DFT results

With HSE, we obtain for a (11-20)-oriented ordered In0.2Ga0.8P0.8As0.2 surface in R3m (film 3.9 angstroms in thickness) a calculated E_gap of 2.53 eV.

Calculations on Bi substituting for Sn in Sr2SnI6 in R-3m (1 in 4) with r2SCAN+D3(BJ)-ATM (remark: doubtful: the moment doesn't fit the electron count, so bands are partly filled on this k-mesh) yield a total spin moment per cell of 0.778 μB and a maximum site-projected spin moment of 0.366 μB.

Calculations on a (010)-oriented Hf2 N5 Nb1 Zr2 surface in Imm2 (film 6.8 angstroms in thickness) with r²SCAN (remark: doubtful) yield a mean density of states in a window of roughly ±0.2 eV centred on EF of 0.357 states/eV per atom.

Calculations on a Ga dopant on a Si site in Si1 W2 in Fddd (sublattice concentration 1/12) with r²SCAN yield a substitution energy E_sub of 1.25 eV.

Calculations on Bi2 O2 Sr2 Te3 in C2/m with GGA-PBEsol yield a calculated E_gap of 0.80 eV.

Calculations on an Al dopant on an As site in As1 Cu3 S4 in Pmn21 (sublattice concentration 1/4) with r²SCAN yield a cell parameter a of 7.354 angstrom, a b-axis lattice constant of 6.393 angstrom, a c-axis lattice parameter of 6.140 angstrom, an average distance from the dopant site to its 4 nearest neighbors of 2.256 angstrom and a per-atom volume change ΔV/V0 of -0.298 %.

Calculations on ordered Mo2.5W0.5Si in P-4m2 with HSE yield a V/N of 14.4 Å^3/atom.

With MS-B86bl, we obtain for As6 Mo1 Ta1 W2 in Cm a mean density of states in a window of roughly ±0.4 eV centred on EF of 0.409 states/eV per atom.

With r2SCAN+rVV10, we obtain for a neutral Te interstitial in WMo3S6Te2 in Pm (24-atom cell) (remark: doubtful: the cells may differ in a second way, such as a distortion that only some of them made, so their differences needn't come from the stated change) a maximum host-atom displacement Δr_max of 1.056 angstrom.

Calculations on a neutral Ta interstitial in Hf3TaSe8 in P-3m1 (36-atom cell) with SOGGA11 yield a mean density of states in a window of roughly ±0.4 eV centred on EF of 0.368 states/eV per atom.

With r²SCAN, we obtain for a neutral Mo vacancy (3-fold site) in Ta3Mo3Al2C4 in P-3m1 (48-atom cell) a mean density of states in a window of roughly ±0.4 eV centred on EF of 0.389 states/eV per atom.

With GGA-PBEsol, we obtain for Ru1 Sn3 Sr1 in I4mm a min. optical phonon freq. at Γ (imag. as negative) of 62.04 cm-1.

Calculations on neutral interstitial Mg in In1 Mg5 Zn2 in Fmmm (cell size N_atoms = 32) with r²SCAN yield a mean density of states in a window of roughly ±0.4 eV centred on EF of 0.361 states/eV per atom.

With HSE, we obtain for a (110)-oriented Cd2 Hg1 S1 Se2 surface in Cmc21 (film 12.8 angstroms in thickness) a calculated E_gap of 1.88 eV.

Calculations on a (001)-oriented Ti3 W1 surface in Cmcm (film 8.8 angstroms in thickness) with HSE (remark: doubtful: it includes the strain energy of another functional's geometry) yield a surface energy γ of 2.05 J/m^2.

With GGA-PBEsol, we obtain for a (100)-oriented Co4 Ga3 V1 surface in I4/mmm (film 4.0 angstroms in thickness) a calculated E_gap of 0.00 eV.